Computed values

| compound | space group | functional | E$_{form}$ [eV per atom] |
|---|---|---|---|
| Sc3Zn3O | Fd-3m | r2SCAN | -1.24 |